Computed values

We ran r2SCAN+rVV10 on Si0.74Y0.26O1.87 glass (remark: a learned potential made the glass) and found that its specific heat capacity in the harmonic approximation at 500 K is 0.788 J/g·K and its specific heat capacity in the harmonic approximation at 600 K is 0.834 J/g·K.
We ran r2SCAN+rVV10 on amorphous Ge48Te29Se23 (remark: a learned potential made the glass) and found that its specific heat capacity in the harmonic approximation at 100 K is 0.209 J/g·K, its specific heat capacity in the harmonic approximation at 150 K is 0.241 J/g·K, its specific heat capacity in the harmonic approximation at 200 K is 0.255 J/g·K, its specific heat capacity in the harmonic approximation at 250 K is 0.263 J/g·K, its specific heat capacity in the harmonic approximation at room temperature is 0.267 J/g·K and its specific heat capacity in the harmonic approximation at 400 K is 0.271 J/g·K.
We ran r2SCAN+rVV10 on Ge0.46S0.54 glass (remark: a learned potential made the glass) and found that its specific heat capacity in the harmonic approximation at 500 K is 0.474 J/g·K and its specific heat capacity in the harmonic approximation at 600 K is 0.479 J/g·K.
When glassy Ni0.59Al0.22Nb0.12W0.07 is calculated with r2SCAN (remark: a learned potential made the glass; some cells are partly ordered), the specific heat capacity in the harmonic approximation at 100 K is 0.206 J/g·K, the specific heat capacity in the harmonic approximation at 150 K is 0.279 J/g·K, the specific heat capacity in the harmonic approximation at 200 K is 0.317 J/g·K, the specific heat capacity in the harmonic approximation at 250 K is 0.339 J/g·K, the specific heat capacity in the harmonic approximation at room temperature is 0.352 J/g·K and the specific heat capacity in the harmonic approximation at 400 K is 0.366 J/g·K.
We ran r2SCAN+rVV10 on In0.75Zn0.19Sn0.06Ox glass (remark: a learned potential made the glass) and found that its specific heat capacity in the harmonic approximation at 500 K is 0.432 J/g·K and its specific heat capacity in the harmonic approximation at 600 K is 0.443 J/g·K.
We ran r2SCAN+rVV10 on amorphous Sn71Hf29 oxide (remark: a learned potential made the glass) and found that its specific heat capacity in the harmonic approximation at 500 K is 0.397 J/g·K and its specific heat capacity in the harmonic approximation at 600 K is 0.410 J/g·K.
When Ga0.32In0.24Sn0.24Zn0.2O1.52 glass is calculated with r2SCAN+rVV10 (remark: a learned potential made the glass), the specific heat capacity in the harmonic approximation at 100 K is 0.182 J/g·K, the specific heat capacity in the harmonic approximation at 150 K is 0.267 J/g·K, the specific heat capacity in the harmonic approximation at 200 K is 0.332 J/g·K, the specific heat capacity in the harmonic approximation at 250 K is 0.381 J/g·K, the specific heat capacity in the harmonic approximation at room temperature is 0.416 J/g·K and the specific heat capacity in the harmonic approximation at 400 K is 0.461 J/g·K.
We ran r2SCAN on glassy W-Ir-Au (40 at.% Ir and 10 at.% Au, balance W) (remark: a learned potential made the glass; some cells are partly ordered) and found that its specific heat capacity in the harmonic approximation at 500 K is 0.131 J/g·K and its specific heat capacity in the harmonic approximation at 600 K is 0.131 J/g·K.
When amorphous N40Si35H25 at 2.062 g/cm³ is calculated with r2SCAN+rVV10 (remark: a learned potential made the glass), the specific heat capacity in the harmonic approximation at 100 K is 0.216 J/g·K, the specific heat capacity in the harmonic approximation at 150 K is 0.378 J/g·K, the specific heat capacity in the harmonic approximation at 200 K is 0.532 J/g·K, the specific heat capacity in the harmonic approximation at 250 K is 0.674 J/g·K, the specific heat capacity in the harmonic approximation at room temperature is 0.798 J/g·K and the specific heat capacity in the harmonic approximation at 400 K is 0.990 J/g·K.
We ran r2SCAN+rVV10 on Hf0.8Y0.11Mg0.09O1.86 glass (remark: a learned potential made the glass) and found that its specific heat capacity in the harmonic approximation at 100 K is 0.124 J/g·K, its specific heat capacity in the harmonic approximation at 150 K is 0.185 J/g·K, its specific heat capacity in the harmonic approximation at 200 K is 0.233 J/g·K, its specific heat capacity in the harmonic approximation at 250 K is 0.268 J/g·K, its specific heat capacity in the harmonic approximation at room temperature is 0.294 J/g·K and its specific heat capacity in the harmonic approximation at 400 K is 0.327 J/g·K.
When Zr0.6Y0.4O1.8 glass is calculated with r2SCAN+rVV10 (remark: a learned potential made the glass), the specific heat capacity in the harmonic approximation at 100 K is 0.183 J/g·K, the specific heat capacity in the harmonic approximation at 150 K is 0.284 J/g·K, the specific heat capacity in the harmonic approximation at 200 K is 0.361 J/g·K, the specific heat capacity in the harmonic approximation at 250 K is 0.417 J/g·K, the specific heat capacity in the harmonic approximation at room temperature is 0.456 J/g·K and the specific heat capacity in the harmonic approximation at 400 K is 0.504 J/g·K.
When boron-carbon-hydrogen glass (60 at.% B, 7 at.% C and 33 at.% H, 1.481 g/cc) is calculated with r2SCAN+rVV10 (remark: a learned potential made the glass; the alloy has partly unmixed), the specific heat capacity in the harmonic approximation at 100 K is 0.293 J/g·K, the specific heat capacity in the harmonic approximation at 150 K is 0.536 J/g·K, the specific heat capacity in the harmonic approximation at 200 K is 0.815 J/g·K, the specific heat capacity in the harmonic approximation at 250 K is 1.10 J/g·K, the specific heat capacity in the harmonic approximation at room temperature is 1.35 J/g·K and the specific heat capacity in the harmonic approximation at 400 K is 1.77 J/g·K.
We ran r2SCAN+rVV10 on As0.23Sb0.23Se0.54 glass (remark: a learned potential made the glass) and found that its specific heat capacity in the harmonic approximation at 500 K is 0.279 J/g·K and its specific heat capacity in the harmonic approximation at 600 K is 0.281 J/g·K.
We ran r2SCAN+rVV10 on Si0.23Te0.51Se0.26 glass (remark: a learned potential made the glass) and found that its specific heat capacity in the harmonic approximation at 500 K is 0.263 J/g·K and its specific heat capacity in the harmonic approximation at 600 K is 0.265 J/g·K.
When Al0.48Si0.24B0.19Zr0.09O1.67 glass is calculated with r2SCAN+rVV10 (remark: a learned potential made the glass), the specific heat capacity in the harmonic approximation at 100 K is 0.245 J/g·K, the specific heat capacity in the harmonic approximation at 150 K is 0.396 J/g·K, the specific heat capacity in the harmonic approximation at 200 K is 0.527 J/g·K, the specific heat capacity in the harmonic approximation at 250 K is 0.635 J/g·K, the specific heat capacity in the harmonic approximation at room temperature is 0.724 J/g·K and the specific heat capacity in the harmonic approximation at 400 K is 0.855 J/g·K.
We ran r2SCAN+rVV10 on Si0.63Al0.32Ca0.05O1.79 glass (remark: a learned potential made the glass) and found that its specific heat capacity in the harmonic approximation at 500 K is 0.974 J/g·K and its specific heat capacity in the harmonic approximation at 600 K is 1.04 J/g·K.